DFT results

r2SCAN predicts that La3Cu2Sn4 (C2/m) (+2% biaxial strain in the (100) plane, other dimensions held) has a mean NN distance of 2.816 angstrom, a d$_{min}$(La–first shell) of 3.270 angstrom and a distance from lanthanum to the furthest atom in its first coordination sphere of 3.647 angstrom.
r2SCAN predicts that La4 Pd1 Pt3 Si4 (C2, monoclinic) ((001) in-plane biaxial strain of +2%, no out-of-plane cell relaxation) has a mean NN distance of 2.731 angstrom, a d$_{min}$(La–first shell) of 3.232 angstrom and a distance from lanthanum to the furthest atom in its first coordination sphere of 3.357 angstrom.
r2SCAN gives Sn1 Ti2 W1 (Cmcm, orthorhombic) (shear strain of +0.75% between the [010] and [001] directions) a mean NN distance of 2.739 angstrom, a d$_{min}$(Sn–first shell) of 2.758 angstrom and a distance from tin to the furthest atom in its first coordination sphere of 3.156 angstrom.
r2SCAN predicts that SiGe (I-4m2) (on the lattice of SiSn) has a mean NN distance of 2.766 angstrom and an average of the 6 shortest interatomic distances from the Ge site of 2.860 angstrom.
HSE06 gives Be1 Se2 Te1 Zn2 (P3m1, trigonal) ((10$\bar{1}$0) in-plane biaxial strain of +2.25%, no out-of-plane cell relaxation) a mean NN distance of 2.417 angstrom, a d$_{min}$(Te–first shell) of 2.474 angstrom and a distance from tellurium to the furthest atom in its first coordination sphere of 2.693 angstrom.
HSE06 predicts that C3 N6 Y2 (R$\bar{3}$c, rhombohedral) ((0001) in-plane biaxial strain of +3.6%, no out-of-plane cell relaxation) has a mean NN distance of 1.438 angstrom, a d$_{min}$(Y–first shell) of 2.391 angstrom and a distance from yttrium to the furthest atom in its first coordination sphere of 2.438 angstrom.
r2SCAN predicts that Al3 Co1 Cu3 Pt1 (P4mm, tetragonal) (at the lattice parameters of CoPtNi$_3$Al$_3$) has a mean NN distance of 2.461 angstrom and a mean first-shell distance ⟨R⟩ for the Cu site of 2.646 angstrom.
r2SCAN gives Al2 As7 Ga5 In1 Sb1 (Pm, monoclinic) (+1% strain along [001], no Poisson relaxation) a mean NN distance of 2.489 angstrom, a d$_{min}$(Ga–first shell) of 2.450 angstrom and a distance from gallium to the furthest atom in its first coordination sphere of 2.525 angstrom.
r2SCAN gives Hg5 Se4 Te1 (R3m, rhombohedral) (at the lattice parameters of Cd$_5$Se$_4$Te) a mean NN distance of 2.673 angstrom and an average of the 4 shortest interatomic distances from the Hg site of 2.696 angstrom.
PBEsol gives AgNiF4 (P21/c) (spins up-down-up-down) a mean NN distance of 1.953 angstrom.
HSE06+D3 predicts that C4H12Br4FeAs (F-43m) (+1.5% shear strain between [001] and [110]) has a mean NN distance of 1.411 angstrom, a d$_{min}$(Br–first shell) of 2.343 angstrom and a distance from bromine to the furthest atom in its first coordination sphere of 2.346 angstrom.
PBEsol gives CoF2 (Pa-3) (spins up-up-down-down) a mean NN distance of 2.030 angstrom.